Computed values

saddle point for the gas-phase TaBr5 + HCOOH → Ta(HCOO)Br4 + HBr protonolysis reaction, singlet path
functional: ωB97X-D3(BJ)
magnitude of the imaginary frequency: 58 cm-1
total Hirshfeld charge on the first reactant's atoms: 0.07 e

SiO2 with an amorphous structure, reaction Si-O + H2S → Si-SH + H-O of one molecule with one Si-O bond, at one 1.62 Å bond picked as typical, with the attacked Si bonded to 4 O, and the leaving O to 2 Si at an angle of 128° to the bond
functional: r²SCAN+rVV10
remark: not checked against measurements; a learned potential made the glass
energy of the molecule beside the bond before it reacts (relative to the free gas and the empty glass): 0.47 eV